At the DFT-PBEsol level, the band of the S-H stretch of weakly hydrogen-bonded SH bonded to Si and Zn (one mode per cell) at the reacting site after the step S-H* + SiMe3(NMe2) → S-SiMe3* + HNMe2 on zincblende ZnS(110) surface with one H₂S adsorbed per surface Zn atom and 1/3 of the molecules dissociated to SH + H (A_cell = 1.2 nm²) (remark: the product may have lower forms) shows a harm. freq. of 2395 cm^-1.
At the rev-vdW-DF2//r2SCAN+rVV10 level, the reaction H(surface) + 1/2 I2(g) → I(surface) + 1/2 H2(g) on I-substituted H/4H-SiC(0001) (one H atop each outermost Si, 3.1 H per nm² replaced) (A = 0.98 nm² per surface cell) (remark: r2SCAN+rVV10 missed its lab check on metals; on the hexagonally stacked one of this polytype's two terraces) shows an average reaction energy from zero to this coverage of -0.83 eV.